Computed values

Formula & Space group & System & Functional & Remark & Result \\
\hline
Fe$_7$Ni & Im-3m, no. 229 & neutral Fe monovacancy, Fe-rich growth, Wyckoff site 6b at x = 0, y = 0.5, z = 0.5 & r²SCAN & - & defect formation energy without geometry optimisation 2.34 eV; Δμ$_{tot}$ -1.6 Bohr magnetons \\
cesium sodium hexacyanocobaltate(III) (Cs$_2$NaCo(CN)$_6$) & P2$_1$/c, no. 14 & (010) surface, N-terminated, with N, C and C beneath, from the bulk band edges & HSE & - & CBM depth below vacuum 2.13 eV \\
In$_6$MoO$_{12}$(0001) surface & R-3, no. 148 & terminated by 3 O, with 3 O and 3 In beneath, from the bulk band edges & r²SCAN & - & CBM depth below vacuum 4.54 eV \\
wurtzite aluminum nitride & - & Li-Y pair (Li$_{Al}$–Y$_{Al}$) & HSE & the host may rearrange around Li_Al–Y_Al(+1) & complex binding energy for Li$_{Al}^{1+}$ + Y$_{Al}^{0}$ ⇌ (Li$_{Al}$–Y$_{Al}$)$^{1+}$ (isolated defects minus complex) 0.97 eV \\
Ba4Si23 & Pm-3n & (211) surface, ending in half a plane of Si over Si and Ba2Si3 & r²SCAN & - & work function 3.00 eV \\
ZnTa2O6 & Pbcn & self-trapped hole & r²SCAN & - & self-trapping energy E$_{ST}$ 0.67 eV; E$_t$ − E$_v$ 1.98 eV; distortion energy E$_{dist}$ 1.31 eV; hopping activation energy E$_a$ 0.22 eV \\
PdGeS$_3$ & C2/m, no. 12 & Cl dopant on a S site, 4i site at (0.13, 0, 0.97), under the growth conditions most favorable for the defect & r²SCAN+rVV10 with HSE06 band edges & - & E$_f$(q = +1, E$_F$ = E$_{VBM}$) -0.13 eV; E$_f$(q = 0, E$_F$ = E$_{VBM}$) 1.64 eV; E$_f$(q = -1, E$_F$ = E$_{VBM}$) 3.41 eV; E$_f$(q = -2, E$_F$ = E$_{VBM}$) 6.31 eV \\
OsSbSe & P2$_1$/c, no. 14 & F dopant on a Se site & r²SCAN with HSE06 band edges & - & number of unpaired spins in charge state +1 0.00; number of unpaired spins in charge state 0 1; number of unpaired spins in charge state -1 0.00; number of unpaired spins in charge state -3 0.00 \\
lanthanum rhodate (LaRhO$_3$) & Pnma, no. 62 & antisite La on the Rh sublattice & r²SCAN with HSE06 band edges & - & transition level ε(1+/0) measured from the VBM 0.29 eV; transition level ε(1+/0) measured down from the CBM 1.84 eV \\
CdGe$_x$Si$_{1-x}$As$_2$ (x = 0.875) & I-42d, no. 122 & random alloy & HSE & - & theoretical E$_g$ bowing factor 0.13 eV \\
SrMg$_2$Sb$_2$(10-12) surface & P-3m1, no. 164 & Sb-terminated, with Mg beneath & r²SCAN+rVV10 & - & Sb surface-atom displacement along the outward normal, referenced to the slab center 0.02 Å \\
Ag$_x$Cu$_{1-x}$InSe$_2$ (x = 0.375) & I-42d, no. 122 & random alloy & HSE & - & theoretical SOC-corrected band gap 0.77 eV; theoretical E$_g$ bowing factor 0.08 eV \\
hexagonal GeSb2Te4 & R-3m & neutral Ge vacancy, Ge-rich & r²SCAN+rVV10 & - & defect formation enthalpy ΔH$_f$ -0.09 eV \\
Gd$_x$Sc$_{1-x}$AlO$_3$ (x = 0.375) & Pnma, no. 62 & random alloy & HSE & - & theoretical VBM–CBM gap 6.48 eV \\
CrAsS$_4$(100) surface & C2/m, no. 12 & terminated by 2 S, with CrAs beneath & r²SCAN+rVV10 & - & S surface-atom displacement along the outward normal, referenced to the slab center 0.01 Å \\
Pd5AlGe & P4/mmm & (112) surface, ending in 2 Pd over PdAlGe & r²SCAN & - & isotropic part of the surface stress tensor (positive for tension) 1.3 N/m \\
Ba$_3$Sc(CO$_3$)F$_7$ & Cmcm, no. 63 & F monovacancy, 16h position, fractional coordinates 0.12, 0.24, 0.5 & DD-RSH-CAM & - & transition level ε(1+/0) measured from the VBM 8.05 eV; transition level ε(1+/0) measured down from the CBM 2.39 eV; transition level ε(0/1-) measured from the VBM 8.73 eV; transition level ε(0/1-) measured down from the CBM 1.71 eV \\
C$_{16}$H$_{13}$ClO$_2$S & P-1, no. 2 & F dopant on an O site, lattice site 2i, frac. coords [0.31, 0.68, 0.3] & r²SCAN+rVV10 with HSE06 band edges & - & number of unpaired spins in charge state +1 0.00; number of unpaired spins in charge state 0 1; number of unpaired spins in charge state -1 0.00 \\
zinc telluride (ZnTe) & F-43m, no. 216 & antisite Te on the Zn sublattice, optimal growth conditions for forming the defect & r²SCAN+rVV10 with HSE06 band edges & - & defect formation energy at mid-gap 1.92 eV \\
Al(OH)$_2$I·2H$_2$O(010) surface & C2/c, no. 15 & terminated by 2 H, with 2 O beneath, from the bulk band edges & HSE & - & CBM depth below vacuum 1.33 eV \\
ZrP$_2$S$_6$ & P4$_2$/m, no. 84 & P monovacancy, optimal growth conditions for forming the defect & r²SCAN with HSE06 band edges & - & defect formation energy at mid-gap 1.73 eV \\
Ba$_2$TiOF$_6$ & Cc, no. 9 & self-trapped electron & r²SCAN & - & self-trapping energy E$_{ST}$ 1.29 eV; depth of the level below the bottom of the conduction band 2.57 eV; distortion energy E$_{dist}$ 1.28 eV; hopping activation energy E$_a$ 0.35 eV \\
hexagonal close-packed yttrium(0001) surface & - & Y-terminated, with Y beneath & r²SCAN & - & isotropic part of the surface stress tensor (positive for tension) 0.8 N/m \\
Hf$_2$N$_2$S & P-3m1, no. 164 & - & r²SCAN with HSE06 band edges & - & p-type doping limit above the VBM 0.01 eV; n-type doping limit below the CBM -1.06 eV \\